[optB88-vdW on rev-vdW-DF2 geometries] bare m-ZrO2(-111) surface, ordered monolayer of the carboxylic acid C12H24O3 (R-COOH → RCOO* + H*, R = 11-hydroxyundecyl, H* on a surface anion), 4.51 molecules per nm², 2 per cell (remark: not checked against measurements): ΔE_rxn per molecule (vs uncoated surface + gas, negative if favourable) = -3.40 eV